Simulation summary

1. bare Ru(0001), band of the rock of CH3 bonded to N (mixed with the antisymmetric N-C stretch of CH3 bonded to N; the 3rd highest in wavenumber of 4 such; one mode per cell) at the reacting site after the step Hf(NMe2)4 → Hf(NMe2)3* + NMe2*, 1.0 nm² cell: rev-vdW-DF2 (remark: such values missed their lab check in r2SCAN+rVV10; the product may have lower forms) harmonic wavenumber 1004 cm-1
2. α-Al2O3(0001) (hydroxylated, bridging OH: 15.3 nm⁻²), band of the bend of CH bonded to two C and Ru (the 4th highest in wavenumber of 5 such; 2 modes per cell) at the reacting site after the step O-H* + Ru(EtCp)2 → O-Ru(EtCp)* + EtCpH, 1.4 nm² cell: r2SCAN+rVV10 (remark: such values missed their lab check in r2SCAN+rVV10; the product may have lower forms) harmonic wavenumber (intensity-weighted mean) 894 cm-1
3. alpha-cristobalite SiO2 (101) surface carrying 4.9 × 10¹⁴ single silanols/cm², band of the rock of CH3 bonded to C (the highest in wavenumber of 5 such; 3 modes per cell) at the reacting site after the step O-H* + Hf(OiPr)4 → O-Hf(OiPr)3* + iPrOH, 1.6 nm² cell: DFT (PBEsol) (remark: such values missed their lab check in r2SCAN+rVV10; another conformer than in r2SCAN+rVV10; the product may have lower forms) harmonic wavenumber (intensity-weighted mean) 1141 cm-1
4. 4H-carborundum, C_{Si}–Mg_{Si} pair, 4H polytype, charge -2, C1 symmetry, local vibrational mode: the 4th highest of 4, mostly of atoms other than the defect's C, in a phonon gap: r2SCAN meta-GGA (remark: its lab check passed, but had no case like this) harmonic wavenumber 652 cm-1, harmonic wavenumber (¹³C in place of ¹²C at the defect's C) 651 cm-1
5. CuAu-I ordered InGaAs2 in P-4m2, Si on Ga's site next to a vacancy of As, In and Ga in alternate (001) planes (the real alloy is mostly random), charge 0, Cs symmetry, local vibrational mode: the 2nd highest of 3: HSE06 at r2SCAN's lattice harmonic wavenumber (64-site cell, one k-point) 302 cm-1
6. Si(100)-(2×1), with one H on each dimer atom, band of the bend of CH bonded to two C and Hf (the 6th highest in wavenumber of 6 such; 2 modes per cell) at the reacting site after the step Si-H* + Hf(MeCp)2Me(OMe) → Si-Hf(MeCp)2(OMe)* + CH4, 1.2 nm² cell: r2SCAN+rVV10 (remark: the product may have lower forms) harmonic wavenumber (intensity-weighted mean) 805 cm-1, harmonic wavenumber with D in place of H 614 cm-1
7. amorphous InGaZnO4 with a surface OH density of 6.9 nm⁻², band of the bend of OH bonded to Ga (the lower in wavenumber of 2 such; one mode per cell) at the reacting site after the step O-GaMe2* + H2O → O-GaMe(OH)* + CH4 (earlier: GaMe3 binds at O-H and loses Me as CH4), 1.2 nm² cell: DFT (PBEsol) (remark: such values missed their lab check in r2SCAN+rVV10; one small patch, and a learned potential made the glass; the product may have lower forms) harmonic wavenumber 842 cm-1
8. zinc-blende indium monophosphide, Be_{In}–O_{P} pair, charge +2, Cs symmetry, further mode above the host's phonon bands: the highest of 4, largest on a P with 4 In as neighbours: r2SCAN meta-GGA harmonic wavenumber 358 cm-1
9. β-Si3N4(10-10) with 4.5 NH2 and 4.5 NH per nm², band of the bend of NH bonded to two Si (mixed with the rock of CH3 bonded to N; 2 modes per cell) at the reacting site after the step N-H* + Hf(NMe2)4 → N-Hf(NMe2)3* + HNMe2, 1.3 nm² cell: rev-vdW-DF2 (remark: such values missed their lab check in r2SCAN+rVV10; the product may have lower forms) harmonic wavenumber (intensity-weighted mean) 1124 cm-1
10. beta-gallium sesquioxide, Be_{Ga}–Ca_{Ga} pair, charge 0, at a 6-fold site of Ga and a 4-fold site of Ga, C1 symmetry, local vibrational mode: the 2nd highest of 2, shared by the defect's O and Be: r2SCAN meta-GGA (remark: its lab check passed, but had no case like this) harmonic wavenumber 880 cm-1, harmonic wavenumber (¹⁸O in place of ¹⁶O at the defect's O) 869 cm-1, harmonic wavenumber (¹⁸O in place of ¹⁶O at an O 1.51 Å from the defect's O) 866 cm-1
11. hexagonal gallium mononitride, Be_{Ga}–P_{N} pair, charge +1, C1 symmetry, local vibrational mode: the highest of 8: r2SCAN meta-GGA harmonic wavenumber 838 cm-1
12. GaAs(110), clean surface, band of the Ga-O stretch of O bonded to Ga and Mo (mixed with the skeletal bend at Mo bonded to As, Cl and two O; skeletal bend at Ga bonded to three As and O; one mode per cell) at the reacting site after the step MoO2Cl2 → MoO2Cl* + Cl*, 1.4 nm² cell: r2SCAN+rVV10 (remark: the product may have lower forms) harmonic wavenumber 328 cm-1
13. hydroxylated h-La2O3(0001) slab carrying 10.0 OH groups per nm², band of the antisymmetric La-O stretch of O bonded to three La and Mo (mixed with the bend of OH bonded to three La; skeletal bend at Mo bonded to Cl and four O; one mode per cell) at the reacting site after the step O-H* + MoO2Cl2 → O-MoO2Cl* + HCl, 1.2 nm² cell: DFT (PBEsol) (remark: such values missed their lab check in r2SCAN+rVV10; one of several forms of this termination; the product may have lower forms; less sure, as it couples to atoms that were held) harmonic wavenumber 443 cm-1
14. amorphous HfO2 with 6.7 OH per nm², band of the bend of OH bonded to two Hf (the 5th highest in wavenumber of 7 such; 2 modes per cell) at the reacting site after the step O-HfCl3* + H2O → O-HfCl2(OH)* + HCl (earlier: HfCl4 binds at O-H and loses Cl as HCl), 1.2 nm² cell: r2SCAN+rVV10 (remark: such values missed their lab check in r2SCAN+rVV10; one small patch, and a learned potential made the glass; the product may have lower forms) harmonic wavenumber (intensity-weighted mean) 746 cm-1, harmonic wavenumber with D in place of H 595 cm-1
15. bixbyite In2O3 in Ia-3, Be on In's site, charge -1, C1 symmetry, local vibrational mode: the 2nd highest of 3 found about its light atoms: PBEsol at r2SCAN's lattice (remark: its lab check passed, but had no case like this) harmonic wavenumber 720 cm-1
16. rhombohedral lanthanum aluminium oxide, V_{La}–H_{i} pair, charge -2, C2 symmetry, local vibrational mode: the 2nd highest of 2, a bend or wag of H across its bond to O: HSE06 at r2SCAN's lattice harmonic wavenumber 931 cm-1
17. clean (110) surface of molybdenum, band of the antisymmetric deformation of CH3 bonded to Mo and Si (mixed with the umbrella of CH3 bonded to Mo and Si; the lower in wavenumber of 2 such; one mode per cell) at the reacting site before the step Cl* + SiMe3* → SiMe3Cl (earlier: SiMe3Cl dissociates at its bond to Cl), 1.1 nm² cell: rev-vdW-DF2 (remark: such values missed their lab check in r2SCAN+rVV10) harmonic wavenumber 1268 cm-1
18. wurtzite aluminium nitride, V_{Al}–H_{i} pair, charge -1, C1 but nearly Cs symmetry, local vibrational mode: the highest of 3, mainly a stretch of N-H: HSE06 at r2SCAN's lattice harmonic wavenumber 3311 cm-1
19. zinc-blende ZnSe in F-43m, Li_{Zn}–N_{Se} pair, charge -1, C3v symmetry, local vibrational mode: the 3rd highest of 3, degenerate: r2SCAN meta-GGA (remark: the cell may be too small) harmonic wavenumber 326 cm-1, harmonic wavenumber (64-site cell, one k-point) 317 cm-1, harmonic wavenumber (⁶Li in place of ⁷Li at the defect's Li) 351 cm-1
20. m-zirconium(IV) oxide, Nb_{Zr}–Si_{Zr} pair, charge 0, C1 symmetry, local vibrational mode: the 2nd highest of 2, mainly a stretch of O-Si: PBEsol at r2SCAN's lattice (remark: its lab check passed, but had no case like this) harmonic wavenumber 836 cm-1
21. hafnon (hafnium(IV) silicate), N_{O}–Y_{Hf} pair, charge 0, Cs symmetry, local vibrational mode: the only one, mainly a stretch of Si-N, in a phonon gap: RPBE at r2SCAN's lattice (remark: its lab check passed, but had no case like this) harmonic wavenumber 876 cm-1
22. Ge(100)-(2×1), with one SH and one H on each dimer, and every SH on the same side of the row, band of the symmetric C-H stretch of CH3 bonded to Si (3 modes per cell) at the reacting site after the step S-H* + SiMe3(NMe2) → S-SiMe3* + HNMe2, 1.3 nm² cell: r2SCAN+rVV10 (remark: the product may have lower forms) harmonic wavenumber (intensity-weighted mean) 3014 cm-1, anharmonic wavenumber (Morse estimate) 2887 cm-1, harmonic wavenumber with D in place of H 2165 cm-1
23. zinc-blende SiGe, B_{Ge}–P_{Ge} pair, an ordered alloy, charge 0, Cs symmetry, local vibrational mode: the 2nd highest of 10: HSE06 at r2SCAN's lattice harmonic wavenumber (64-site cell, one k-point) 618 cm-1
24. clean (111) surface of iridium, band of the symmetric Mo-F stretch of F bonded to Mo (one mode per cell) at the reacting site after the step MoF6 → MoF5* + F*, 1.0 nm² cell: DFT (PBEsol) (remark: such values missed their lab check in r2SCAN+rVV10; the product may have lower forms) harmonic wavenumber 659 cm-1